Formula; Symmetry; System; Functional; Remark; Result
ordered SnS₀.₅Se₀.₅; Amm2, No. 38; two-dimensional (2D) nanosheet, layer count 2; DFT-LDA; doubtful; electron affinity 3.79 eV
K₄Sn₅Si₇P₁₂; Pm, No. 6; -; GGA-PBEsol; doubtful: it includes the strain energy of another functional's geometry; energy of formation -0.23 eV/atom
Ni₃Sn₄; C2/m, No. 12; -; PW91; -; density of states within about 0.2 eV of the Fermi level 0.443 states/eV per atom
Cd8Se4TeS3; R3m; -; PET-OMAD-S (machine-learned potential); -; energy of formation -0.55 eV/atom